{"compound": "orthorhombic LiTiZnGa", "space_group": "No. 47", "system": "on the lattice of MgTiZnGa", "method": "HSEsol", "calculated band gap [eV]": 0.00}